Simulation summary

An O atom (bonded to 1 In, 1 Ga and 1 Zn; 2.76 Å from the defect) at an O vacancy holding two H (charge 0; as two H on metals; the missing O was bonded to 2 In and 1 Ga; nearest metals In at 2.0 Å, Ga at 2.0 Å, In at 2.9 Å, Ga at 3.6 Å and Ga at 3.9 Å) in InGaZnO₄ with an amorphous structure was studied in LAK on r²SCAN geometries (remark: such values missed their lab check; a learned potential made the glass; includes a lasting rearrangement of the glass), where its electric quadrupole coupling constant C_Q of the O-17 nucleus equals 4.66 MHz.

Within HSE06 on r²SCAN geometries, an O atom (bonded to 3 In and 1 Zn; 3.48 Å from the defect) at an O vacancy (charge +2; the missing O was bonded to 2 In and 1 Ga; nearest metals In at 2.2 Å, Ga at 2.9 Å, Zn at 3.2 Å, In at 3.4 Å and Ga at 3.8 Å) in non-crystalline In–Ga–Zn oxide with [In]:[Ga]:[Zn] = 2:1:1 (remark: such values missed their lab check; a learned potential made the glass) is found to have an electric quadrupole coupling constant C_Q of the O-17 nucleus of 2.25 MHz.

Within LAK on r²SCAN geometries, an O atom (bonded to 2 In and 1 Zn; 2.69 Å from the defect) at interstitial H (charge -1; as H on metal; nearest metals In at 1.8 Å, In at 2.1 Å, Zn at 2.2 Å, Zn at 2.8 Å and Ga at 3.0 Å) in non-crystalline In–Ga–Zn oxide with [In]:[Ga]:[Zn] = 4:1:1 (remark: such values missed their lab check; a learned potential made the glass; the structure isn't a minimum in HSE06; usually not the lowest form at this charge) is found to have an electric quadrupole coupling constant C_Q of the O-17 nucleus of 4.31 MHz.

Within LAK on r²SCAN geometries, an O atom (neighbours Ga at 1.86 Å (which has 4 O), Zn at 1.91 Å (4 O), Zn at 1.93 Å (4 O); 2.41 Å from the defect) at interstitial H (charge -1; as H on metal; nearest metals Zn at 1.6 Å, Zn at 1.6 Å, Zn at 2.6 Å, Zn at 2.8 Å and Zn at 3.5 Å) in amorphous Ga-Zn oxide (Ga:Zn = 1:2) (remark: such values missed their lab check; a learned potential made the glass; usually not the lowest form at this charge; includes a lasting rearrangement of the glass) is found to have an electric quadrupole coupling constant C_Q of the O-17 nucleus of 5.86 MHz and an EFG asymmetry parameter η of 0.34.